At the HSE06 hybrid DFT level, Ta2Ir5RuGe4 [I4/mmm] (biaxially strained by +2.4% in the (001) plane) shows an average DOS within approximately ±0.4 eV of the Fermi level of 0.385 states/eV per atom and an average in-plane stress (σ_xx + σ_yy)/2 (tensile > 0) of 9.343 GPa.